Simulation summary

transition-state theory on optB88-vdW//r2SCAN+rVV10 (no better than guessing on published processes) run on bare Cu(111) vs. β-Si₃N₄(0001), σ(OH) = 6.0 nm⁻², σ(NH) = 6.0 nm⁻², initial uptake of (cyclopentadienyl)trimethoxohafnium with no inhibitor, precursor pressure at the surface 10 Pa (remark: r2SCAN+rVV10 missed its lab check on sticking probabilities; first steps on ideal surfaces, not a film's selectivity; the limits are for a further step that takes 1 s or no time; the slab has a lower form; this approach missed its lab check on selectivity) finished: log₁₀ of uptake rate on Cu(111) over hydroxylated Si₃N₄ (lower limit, 150 °C) = -6.0, log₁₀ of uptake rate on Cu(111) over hydroxylated Si₃N₄ (lower limit, 250 °C) = -8.6, log₁₀ of uptake rate on Cu(111) over hydroxylated Si₃N₄ (lower limit, 350 °C) = -9.9, upper limit of lg of the ratio of uptake rates, Cu(111) over hydroxylated Si₃N₄, at 150 °C = -4.4, upper limit of lg of the ratio of uptake rates, Cu(111) over hydroxylated Si₃N₄, at 250 °C = -5.0, upper limit of lg of the ratio of uptake rates, Cu(111) over hydroxylated Si₃N₄, at 350 °C = -4.9